Computed values

| formula | symmetry | case | functional | remark | result |
|---|---|---|---|---|---|
| single Ca atom on suspended single-layer GaSe with one V_Se in the top face | - | - | RPBE on r2SCAN+rVV10 geometries | the same calculation in r2SCAN+rVV10 missed its lab check | energy of the transition state for crossing the sheet, with the free atom as zero -1.04 eV; energy relative to an adatom on the pristine sheet at the transition state for passing through 0.00 eV |
| gaseous TiF(OH)3 | - | name: fluorotrihydroxotitanium | PBE0-D3(BJ)//ωB97X-D3(BJ) | not checked against measurements | IE_v 11.68 eV; AIE 10.76 eV; electron affinity E(optimized neutral) − E(optimized anion) 0.56 eV; VDE (anion) 1.47 eV |
| antipolar orthorhombic (Pbca) Hf0.5Zr0.5O2 with Sc on 6.25% of the cation sites and compensating vacancies on 1.56% of the O sites | - | clamped to the polar phase's (001) plane at +1% biaxial strain, in its own lowest orientation, one quasi-random Hf15Zr15Sc2O63 cell | r2SCAN | not checked against measurements | minimum pseudocubic lattice parameter 4.995 Å; intermediate edge length of the pseudocubic cell 5.101 Å; long-axis lattice parameter of the pseudocubic cell 5.309 Å |
| TaN | P6̄m2, no. 187 | unsupported 0.72-nm-thick nanosheet with (0001) faces, made, 5 atomic layers, both faces Ta-terminated, with 6.7 Cl atoms/nm² adsorbed in an ordered layer on the top face | PBEsol on rescaled r2SCAN geometries | this method missed its lab check on elements' work functions | work function Φ averaged over both faces 4.64 eV |
| single indium adatom on suspended monolayer PtSe₂ (1T polytype) without defects | - | - | r2SCAN+rVV10 | not checked against measurements; a trap on the path costs more to leave | activation energy for penetration of the sheet from the site where it lands 1.77 eV |
| a-SiC:H (42 at.% H, Si₄₀C₄₄H₆₀) | - | one NO molecule | transition-state theory on r2SCAN+rVV10 | not checked against measurements; the glass is a bond-switching model; the search can miss sites where the gas takes an electron or reacts; for the intact gas, which may also react with the glass; uncertain by an order of magnitude or more; a real film may be far more permeable; in some cells the gas is partly an ion, which semilocal DFT favours, or the barrier is only a lower bound for its path, or a lower path may be missing, or what the saddle joins is unconfirmed, or the top is approximate, as no saddle converged | log10 P (P in mol m⁻¹ s⁻¹ Pa⁻¹, dilute gas, 25 °C, median of 5 cells) -38.1; log10 P (P in mol m⁻¹ s⁻¹ Pa⁻¹, dilute gas, 200 °C, median of 5 cells) -29.9; log10 P (P in mol m⁻¹ s⁻¹ Pa⁻¹, dilute gas, 400 °C, median of 5 cells) -25.7 |
| CHCHC(a) → CHC(a) + CH(a) on the ruthenium (101̄1) surface | - | - | rev-vdW-DF2 | not checked against measurements | ΔE of reaction with adsorbates at infinite separation -0.67 eV |
| reaction cyclo[CCHCHCHCH]* → cyclo[CCCHCHCH]* + H* on Mo/Si-terminated tetragonal MoSi2(110) | - | - | harmonic transition-state theory on optB88-vdW//rev-vdW-DF2 | the same calculation in rev-vdW-DF2 missed its lab check on barriers | 200 °C forward rate constant, log10(k/s⁻¹) 9.9; 300 °C forward rate constant, log10(k/s⁻¹) 10.7; 400 °C forward rate constant, log10(k/s⁻¹) 11.2; log10 of the site-normalized backward rate constant in s⁻¹ at unit coverages, 300 °C 4.3 |